Calculated properties

Compound; Symmetry; System; Functional; Electron band mass [m_e]
CdNa2SiSe4; No. 121; -; vdW-DF3-opt2; 0.19
CrCsSe2; No. 166; -; EV93; 0.48
CaRb2Br4; No. 12; -; DFT-PBEsol; 0.34
SnMg4GeO8; No. 216; -; PBEsol+D3(BJ); 0.29
ZnCsI3; No. 12; -; hybrid DFT (HSE06); 0.34
Cd3Zn5Hg2S2Te8; No. 1; -; DFT-PBEsol; 0.06
ordered InSe0.5S0.5; No. 186; free-standing 2D crystal, number of layers: 1; r2SCAN+D3(BJ)-ATM+SOC; 0.23
P2WO8; No. 164; -; TASK; 0.74